First-principles data

formula, symmetry, system, theory, result
monoclinic ordered GaTe0.625Se0.25S0.125, Pm, -, r²SCAN+D3(BJ), heat of formation -0.50 eV atom⁻¹
rhombohedral Mg2Pb3S3Se2 (11-20) surface, R3m, thickness t = 4.0 Å, hybrid DFT (HSE06), computed VBM–CBM gap 3.12 eV